Computed values

Q: What does rev-vdW-DF2 give for an α-In2Se3-type Al2Se3 bilayer with the fourfold sides facing outward, sliding AbBcA BaCcB → AbBcA CbAaC (sites lettered from the bottom, anions in capitals) (remark: not checked against measurements; sensitive to the choice of valence shells)?
A: The energy of a shear domain wall (Frenkel-Kontorova model) is 0.743 eV/nm, the energy of a tensile domain wall (Frenkel-Kontorova model) is 1.261 eV/nm and the width of a tensile domain wall (Frenkel-Kontorova model) is 7.59 nm.